compound	system	functional	remark	DOS at the Fermi level in cation layer 1 [per eV per cation]	DOS at the Fermi level in cation layer 2 [per eV per cation]	DOS at the Fermi level in cation layer 3 [per eV per cation]	DOS at the Fermi level in cation layer 4 [per eV per cation]	DOS at the Fermi level in cation layer 5 [per eV per cation]	DOS at the Fermi level in cation layer 6 [per eV per cation]
short-circuited TiC(111)/ZnO(0001)/TiC(111) capacitor with a wurtzite film and Ti-terminated electrodes	8 cation planes thick, rock-salt TiC strained to fit the film, single domain, planes counted from the interface that the polarization points away from	r²SCAN+rVV10	not checked against measurements; the electrode is strained by up to 5.7%; an interface reacted	0.011	0.0077	0.0034	0.0013	0.00057	0.0027